We ran r2SCAN on the strontium cobalt gold oxide Sr<sub>2</sub>CoAuO (space group P4/mmm) and found that its calculated density is 7.221 g cm⁻³, its ⟨d<sub>NN</sub>⟩ is 2.437 Å, its a-axis length is 5.295 Å, its c is 3.668 Å and its average O-site bond length (2 nearest neighbors) is 1.834 Å.
We ran r2SCAN on the ruthenium nickel rhodium phosphide Ru<sub>4</sub>NiRh<sub>3</sub>P<sub>4</sub> (space group P-43m) and found that its calculated density is 9.063 g cm⁻³, its ⟨d<sub>NN</sub>⟩ is 2.367 Å, its a-axis length is 5.475 Å and its average Rh-site bond length (4 nearest neighbors) is 2.374 Å.
When Y4Ga2Al (space group R-3m) is calculated with r2SCAN, the calculated density is 4.865 g cm⁻³, the ⟨d<sub>NN</sub>⟩ is 3.010 Å, the a-axis length is 5.008 Å, the c is 24.61 Å and the average distance from the Y site to its first coordination shell is 3.222 Å.
We ran HSE06 on Cd2HgS3 (space group P63mc) and found that its calculated density is 5.625 g cm⁻³, its ⟨d<sub>NN</sub>⟩ is 2.552 Å, its a-axis length is 4.178 Å, its c is 20.37 Å and its average Hg-site bond length (4 nearest neighbors) is 2.562 Å.
We ran r2SCAN+D3(BJ) on BiOI (space group C2/m) and found that its calculated density is 7.268 g cm⁻³, its ⟨d<sub>NN</sub>⟩ is 2.439 Å, its a-axis length is 11.68 Å, its unit cell dimension b is 4.164 Å, its c is 7.264 Å and its β (conventional cell) is 114.5 degrees. Measurements on BiOI (phase not stated) find a density of 7.922 g/cm³ (tetragonal crystals).
We ran r2SCAN on Ta6MoRh (space group Cmmm) and found that its calculated density is 15.69 g cm⁻³, its ⟨d<sub>NN</sub>⟩ is 2.788 Å, its a-axis length is 6.459 Å, its unit cell dimension b is 9.236 Å, its c is 4.557 Å and its average distance from the Ta site to its first coordination shell is 2.892 Å.
We ran r2SCAN on the tantalum gallium indium carbide Ta<sub>4</sub>GaInC<sub>2</sub> (space group P-6m2) and found that its calculated density is 13.05 g cm⁻³, its ⟨d<sub>NN</sub>⟩ is 2.361 Å, its a-axis length is 3.127 Å, its c is 14.01 Å and its average In-site bond length (12 nearest neighbors) is 3.074 Å.
When STe2 (space group Fmmm) is calculated with r2SCAN+D3(BJ), the calculated density is 5.436 g cm⁻³, the ⟨d<sub>NN</sub>⟩ is 2.745 Å and the average distance from the Te site to its first coordination shell is 2.745 Å.
When CaCoGeSi2 (space group I4mm) is calculated with r2SCAN, the calculated density is 4.651 g cm⁻³, the ⟨d<sub>NN</sub>⟩ is 2.390 Å, the a-axis length is 4.042 Å, the c is 9.958 Å and the average Co-site bond length (5 nearest neighbors) is 2.245 Å.
When intermetallic MnFe<sub>2</sub>In<sub>3</sub> (space group Cmmm) is calculated with r2SCAN, the calculated density is 8.271 g cm⁻³, the ⟨d<sub>NN</sub>⟩ is 2.841 Å, the a-axis length is 4.116 Å, the unit cell dimension b is 12.43 Å, the c is 4.011 Å and the average In-site bond length (12 nearest neighbors) is 2.893 Å.
We ran r2SCAN on the gold silicide Au<sub>2</sub>Si (space group Cmcm) and found that its calculated density is 12.00 g cm⁻³, its ⟨d<sub>NN</sub>⟩ is 2.410 Å, its a-axis length is 7.030 Å, its unit cell dimension b is 6.543 Å, its c is 5.078 Å and its shortest interatomic distance involving Au is 2.410 Å.
When Hg<sub>2</sub>Zn<sub>3</sub>S<sub>4</sub>Se (space group R3m) is calculated with r2SCAN, the calculated density is 5.901 g cm⁻³, the ⟨d<sub>NN</sub>⟩ is 2.394 Å, the a-axis length is 3.977 Å, the c is 49.57 Å and the average Hg-site bond length (4 nearest neighbors) is 2.544 Å.
When HgSb<sub>2</sub>S<sub>2</sub>Cl<sub>2</sub> (space group C2/m) is calculated with r2SCAN, the calculated density is 4.803 g cm⁻³, the ⟨d<sub>NN</sub>⟩ is 2.710 Å, the a-axis length is 14.64 Å, the unit cell dimension b is 3.882 Å, the c is 7.424 Å and the β (conventional cell) is 108.3 degrees.
We ran r2SCAN on HgZnGe<sub>2</sub>Bi<sub>4</sub> (space group I-4) and found that its calculated density is 7.768 g cm⁻³, its ⟨d<sub>NN</sub>⟩ is 2.765 Å, its a-axis length is 6.475 Å, its c is 12.71 Å and its average Ge-site bond length (4 nearest neighbors) is 2.768 Å.
We ran r2SCAN on the beryllium cadmium telluride Be<sub>3</sub>CdTe<sub>4</sub> (space group Cm) and found that its calculated density is 5.253 g cm⁻³, its ⟨d<sub>NN</sub>⟩ is 2.504 Å, its a-axis length is 15.48 Å, its unit cell dimension b is 4.124 Å, its c is 7.230 Å and its β (conventional cell) is 117.1 degrees.
We ran r2SCAN on the cadmium mercury bismuth arsenide Cd<sub>3</sub>HgBi<sub>4</sub>As<sub>4</sub> (space group P3m1) and found that its calculated density is 8.616 g cm⁻³, its ⟨d<sub>NN</sub>⟩ is 2.862 Å, its a-axis length is 8.229 Å, its c is 5.499 Å, its average distance between Hg and its 6 nearest neighbours is 3.092 Å and its average distance between Cd and its 6 nearest neighbours is 3.057 Å.